Interstitial Zr in monoclinic ZrO2 [P21/c] (charge -1, spin 1/2, about C1 symmetry, nucleus: Zr with 7 O at 2.10 to 2.36 Å and 1 Zr at 2.63 Å, 5.11 Å from the atom with the most spin) was studied in PBEsol on HSE06 geometries (remark: hardly checked against measurements for such a metal; the orbital term is left out, and may be large; the isotropic part lacks core polarization), where its anisotropic component (A∥ − A_iso)/2 of the ⁹¹Zr hyperfine tensor equals -3.99 MHz.